Calculated properties

InGaZnO4 (amorphous), In atom (bonded to 6 O; 3.68 Å from the defect) at interstitial H (charge -1; as a hydroxyl; nearest metals Zn at 2.4 Å, Zn at 2.5 Å, Ga at 2.5 Å, Ga at 2.5 Å and In at 2.8 Å) by HSE06 on r2SCAN geometries (remark: such values missed their lab check, which had only other elements; a learned potential made the glass; metals trap two of the electrons, and in HSE06 such forms are almost never as stable as charge +1) -> ¹¹⁵In nuclear quadrupole coupling constant (C_Q) -90 MHz